{"compound": "orthorhombic InAu2Ag2La", "space_group": "Imm2, no. 44", "method": "MACE-MPA-0 (machine-learned potential)", "remark": "doubtful: the cell and its end members may not have kept one structure", "LaAg4In–LaAu4In mixing energy (F-43m endmembers as reference) [meV per atom]": -26.37}
{"compound": "rhombohedral InAuAg3La", "space_group": "R3m, no. 160", "method": "PBEsol", "remark": "doubtful: the cell and its end members may not have kept one structure", "LaAg4In–LaAu4In mixing energy (F-43m endmembers as reference) [meV per atom]": -19.91}